Calculated properties

PET-OMAD-S (machine-learned potential) gives Pb₃S₂Se (space group P3̄m1, No. 164) (remark: without LO-TO splitting) a top zone-centre optical mode of 205 cm-1.

DFT (r2SCAN) predicts that Nb2MoO8 (space group P1) (+0.8% biaxial strain in the (001) plane) (remark: without LO-TO splitting) has a top zone-centre optical mode of 957 cm-1.